| compound | symmetry | case | theory | remark | Cd 3d BE shift referenced to the cadmium-on-indium defect with charge -1 [eV] |
|---|---|---|---|---|---|
| zinc-blende InP | F-43m | Cd on In's site next to S on P's site, charge 0, atom: Cd with 3 P at 2.52 Å and 1 S at 2.70 Å, part of the defect | HSE06 ΔSCF on r2SCAN geometries | such values missed their lab check, which had only other elements; one k-point can split like atoms by about 0.3 eV | 0.54 |